Computed values

Compound  Case  Functional  Result
first-order saddle point on the gas-phase addition pathway from MoOCl$_{4}$ + HCOOH to Mo(HCOO)(OH)Cl$_{4}$  singlet path  ωB97X-D3(BJ)  H-O distance (breaking bond) 3.26 Å; H-O Mayer bond order (breaking bond) 0.00; Mo-O distance (forming bond) 1.88 Å; Mo-O Mayer bond order (forming bond) 1.02; H-O distance (forming bond) 0.97 Å; H-O Mayer bond order (forming bond) 0.92
the reactant complex of the gas-phase protolysis MoO2(acac)2 + (CH3)3CNH2 → MoO2((CH3)3CNH)(acac) + Hacac  singlet; Hacac: acetylacetone (enol), acac: acetylacetonate  ωB97X-D3(BJ)  H-O distance (bond that the reaction forms) 1.86 Å; H-O Mayer bond order (bond that the reaction forms) 0.08